First-principles data

Crystal & Symmetry & System & Functional & Result \\
\hline
GeP$_{2}$Pb & R3m & at 6 GPa & rev-vdW-DF2 & average volume per atom 23.3 Å³/atom \\
FeTe$_{2}$Zr$_{6}$ & P$\bar{6}$2m & - & r²SCAN & average volume per atom 21.2 Å³/atom \\
GeN$_{4}$Si$_{2}$ & Pm & - & GGA-PBEsol & lattice parameter a 7.741 Å; b 2.967 Å; c lattice constant 7.770 Å; D$_{calc}$ 3.958 g/cm^3; average nearest-neighbor distance 1.749 Å; interaxial angle β in the conventional cell 119.7 degrees \\
BrKLaN & R3m & +1.6% biaxial strain in the (11-20) plane & AM05 & strain energy 2.988 meV atom⁻¹; mean in-plane normal stress in the tension-positive convention 1.156 GPa \\